Calculated properties

Calculations on C6N4S6 [P-1] with r²SCAN+D4 yield a theoretical density of 2.07 g/cm³ and an energy above the lowest-energy combination of other phases of 337 meV atom⁻¹.